melilite-type Dy2Be2GeO7 was studied in GW (G₀W₀@r²SCAN) (remark: 4f levels left out), where its calculated band gap equals 7.31 eV. Ga2SeS2 (Cc, No. 9) was studied in r2SCAN meta-GGA, where its Vzz at the Se nucleus equals -18.7 ×10²¹ V/m² and its Se quadrupolar asymmetry parameter ηQ equals 0.13. Within r²SCAN+U, Ra2YCo3O7 (P2/m, No. 10) is found to have an average net Bader charge per Ra atom of 1.58 e, an average net Bader charge per Y atom of 2.25 e, an average net Bader charge per Co atom of 1.31 e and an average net Bader charge per O atom of -1.33 e. Ca3RhZn2 (Pnma, No. 62) was studied in r2SCAN meta-GGA, where its ρλ along the worst axis equals 49.5 ×10⁻¹⁶ Ω m².